Ni3CoFe in R3m, No. 160 | r2SCAN | magnetic moment per atom 1.36 Bohr magnetons per atom
ordered In0.6Ga0.4P0.4As0.6 (010) surface in Cm, No. 8, 4.1-Å-thick slab | HSE06 | theoretical E_g (direct) 2.490 eV
Y3PtAuAgIn3 in P3, neutral Pt interstitial, 27-atom cell | MS-PBEl | electronic density of states near the Fermi level (within about 0.4 eV) 0.404 states/eV per atom
Mo5Ge3C in P6_3/mcm, No. 193, neutral Ge-site vacancy (V_Ge), 36-atom simulation cell | HSE06 | electronic density of states near the Fermi level (within about 0.4 eV) 0.584 states/eV per atom